Computed values

When the (110) surface of GdRhSi (Pnma) (7.3 Å film) is calculated with optPBE-vdW, the WF is 3.7 eV.
When a neutral missing cobalt atom in Sc4IrCo2 (R-3m) (28 atoms per supercell) is calculated with DFT (r2SCAN), the average DOS within approximately ±0.4 eV of the Fermi level is 0.585 states/eV per atom.
When a neutral aluminum-on-copper antisite in Sc3Cu2Al (P4/mmm) (24 atoms per supercell) is calculated with r²SCAN-L, the average DOS within approximately ±0.4 eV of the Fermi level is 0.699 states/eV per atom.
When Y3Sc2InN6 (Pmm2) is calculated with HSEsol, the calculated band gap is 1.5 eV.